DFT results

Mg-Sc-Rh-Zn compound MgScRhZn (space group No. 216), (110) facet, 4.5 Å film / BEEF-vdW (remark: doubtful: it includes the strain energy of another functional's geometry) / surface energy 1.1 J/m2
Ni-Cu-In compound Ni2CuIn (space group No. 139) / PBEsol / volume 13 Å³/atom
V5GaGe2 (space group C2/c), neutral V vacancy (6-fold site), 32-atom cell, from the pure elements / r²SCAN / formation energy 2.4 eV
Mg2Zn3Se5 (space group I-4m2) / PBEsol / elastic constant C13 48.01 GPa / elastic constant C33 77.58 GPa / elastic constant C44 27.76 GPa / Poisson's ratio (Hill average) 0.334 / longitudinal speed of sound in a polycrystal 4.383 km/s / transverse speed of sound in a polycrystal 2.188 km/s
D03 Fe3Ga, Ge incorporated on the Fe sublattice (next to 8 Fe), 16.7% Ge / v2-sregTM / density of states within about 0.4 eV of the Fermi level 1.022 states/eV per atom / spin polarisation near the Fermi level -23.24 % / net spin moment of the cell 6.759 μB / largest spin moment on one atom 2.598 μB
Ti-Co-Ag compound Ti2Co5Ag3 (space group No. 156), Cd incorporated on the Ag sublattice (site 1 of 3), 11.1% Cd / r²SCAN / density of states within about 0.4 eV of the Fermi level 0.834 states/eV per atom / spin polarisation near the Fermi level -42.99 % / net spin moment of the cell 27.21 μB / largest spin moment on one atom 1.986 μB
indium gallium aluminum phosphide (InGaAl2P4) (space group No. 115), neutral missing Al atom (site 2 of 3), 32-atom cell / r²SCAN / mean outward shift of the defect site's first shell of neighbours -0.684 Å / largest shift of a host atom 2.437 Å
Ti-Ag compound Ti2Ag (space group No. 139), (100) facet, 5.8 Å film / BEEF-vdW / density of states within about 0.2 eV of the Fermi level 1.648 states/eV per atom